Simulation summary

r²SCAN+U run on copper iron oxide Cu3FeO6 in Ibca finished: average volume per atom = 10.0 Å^3/atom
LAK run on Rb3Na2SiP3 in P21/c finished: average volume per atom = 27.4 Å^3/atom
r²SCAN run on Sr3Mo2Al3 intermetallic in Cmcm finished: average volume per atom = 30.6 Å^3/atom
r²SCAN run on barium aluminum zirconium oxide BaAl2ZrO6 in C2/c finished: average volume per atom = 13.5 Å^3/atom
r²SCAN+U run on CoPtGa2O6 in Pnnm finished: average volume per atom = 10.6 Å^3/atom
r²SCAN+rVV10 run on lithium zinc scandium sulfide LiZn2ScS4 in Pmn21 finished: average volume per atom = 20.8 Å^3/atom
r²SCAN run on Y6MnTe2 in P-62m finished: average volume per atom = 27.9 Å^3/atom
r²SCAN run on strontium indium nitride Sr2In3N2 in I4/mmm finished: average volume per atom = 21.5 Å^3/atom